Computed values

LaPd$_2$Ga$_3$ (P6/mmm, no. 191), (11$\bar{2}$0) surface plane by PBEsol → WF 4.03 eV
Sc5Pd4Pt5ZnSn4 (R3m), (11-20) surface by r2SCAN → WF 4.02 eV